At the r²SCAN level, neutral interstitial nitrogen in Zr8C3N4 (space group No. 12) (30-atom cell) shows a largest shift of a host atom of 0.082 Å.
At the GGA-PBEsol level, neutral hydrogen at an interstitial site in RuMn3S6 (space group No. 148) (30-atom cell) (remark: not the ground state) shows a largest shift of a host atom of 0.268 Å.
According to r²SCAN, a neutral Pd interstitial in Ca2Pd4AlGe3 (space group P-4m2) (30-atom cell) has a largest shift of a host atom of 0.440 Å.
At the r²SCAN level, neutral interstitial sodium in NaBa2Ni3O6 (space group No. 69) (24-atom cell) shows a largest shift of a host atom of 1.964 Å.
According to r²SCAN, neutral hydrogen at an interstitial site in KGa (space group No. 62) (32-atom cell) has a largest shift of a host atom of 0.163 Å.
At the r²SCAN level, neutral interstitial ytterbium in YbPtSb (space group No. 216) (24-atom cell) shows a largest shift of a host atom of 0.159 Å.
At the r²SCAN+D3(BJ) level, neutral interstitial yttrium in YHBrI (space group No. 160) (28-atom cell) shows a largest shift of a host atom of 0.639 Å.
At the r²SCAN level, neutral interstitial strontium in SrAu3Ge (space group No. 12) (30-atom cell) shows a largest shift of a host atom of 0.735 Å.
At the r²SCAN level, neutral hydrogen at an interstitial site in Fe8Al (space group No. 139) (27-atom cell) shows a largest shift of a host atom of 0.090 Å.
At the GGA-PBEsol level, neutral interstitial oxygen in MgMnCo3O8 (space group No. 5) (26-atom cell) shows a largest shift of a host atom of 0.576 Å.
At the r²SCAN level, a neutral Sn vacancy (9-fold site) in SrPdSn3 (space group I4mm) (25-atom cell) shows a largest shift of a host atom of 0.174 Å.
According to r²SCAN, neutral copper at an interstitial site in MgZn5S4Se2 (space group No. 8) (24-atom cell) has a largest shift of a host atom of 0.155 Å.